formula  symmetry  theory  DOS within ~0.4 eV of E_F [states/eV per atom]
Hf2Zr2CN2  R3m  rSCAN  0.406
Rh3Al  P63/mmc  r²SCAN  0.836